{"formula": "Sr3Ga3Al", "sg": "C2/m", "xc": "r2SCAN", "46 component of the elastic stiffness tensor in Voigt notation [GPa]": 1.6}
{"formula": "La2MgNi4Sb3", "sg": "P-4m2", "xc": "r2SCAN", "absorptive part of the interband relative permittivity at 3 eV": 8.3, "absorptive part of the interband relative permittivity at 5 eV": 10}
{"formula": "Tl5Sn3Cl12", "sg": "P-62m", "xc": "r²SCAN+rVV10", "formation enthalpy [eV/atom]": -1.17}
{"formula": "Zr3Ti2Al3", "sg": "P63/mcm", "xc": "r2SCAN", "net magnetization [μB/atom]": 0.00}
{"formula": "Mn3InSb5", "sg": "P6/mmm", "xc": "r2SCAN", "principal component of the electric field gradient at the manganese site [×10²¹ V/m²]": -5.66, "quadrupole asymmetry parameter for manganese": 0.33, "magnitude of C_Q(Mn) [MHz]": 45.1, "highest-frequency Mn NQR line [MHz]": 13.3, "principal component of the electric field gradient at the indium site [×10²¹ V/m²]": -2.74, "quadrupole asymmetry parameter for indium": 0.00}
{"formula": "FrLiPo", "sg": "P4/nmm", "xc": "r²SCAN+rVV10", "m_e* [m0]": 0.17}
{"formula": "CoHf2N2", "sg": "I4/mmm", "xc": "r2SCAN", "Fermi-level DOS including spin-orbit effects [per eV per atom]": 0.18, "E_coh with spin-orbit coupling [eV/atom]": 6.80}
{"formula": "Ag2Mg3Cl8", "sg": "C2/m", "xc": "r²SCAN shifted to the HSE06 gap", "direct optical absorption onset E_onset at 1 μm⁻¹ [eV]": 5.18, "calculated absorption edge offset above E_g [eV]": 0.57, "direct optical absorption onset E_onset at 10 μm⁻¹ [eV]": 6.28, "direct contribution to the absorption coefficient at 589 nm [per μm]": 0.00, "theoretical maximum power conversion efficiency of a 0.5 μm thick solar cell from direct absorption [%]": 0.0}
{"formula": "C15H18ClNO4S", "sg": "P21", "xc": "HSE06", "calculated lowest direct bandgap [eV]": 4.96, "bandgap calculated with spin–orbit coupling (SOC) [eV]": 4.96}
{"formula": "SrPtP2O7", "sg": "Imma", "xc": "r2SCAN", "m_e* along a [m0]": 2.9, "electron effective mass along [001] [m0]": 3.5}
{"formula": "La2AgAu3Sn4", "sg": "P-4m2", "xc": "r2SCAN", "average atomic basin volume of lanthanum from Bader analysis [Å3]": 24.6, "average atomic basin volume of silver from Bader analysis [Å3]": 21.4, "average atomic basin volume of gold from Bader analysis [Å3]": 26.8, "average atomic basin volume of tin from Bader analysis [Å3]": 23.4}
{"formula": "C13H19NO4", "sg": "P21", "xc": "HSE06", "calculated lowest direct bandgap [eV]": 4.85, "bandgap calculated with spin–orbit coupling (SOC) [eV]": 4.85}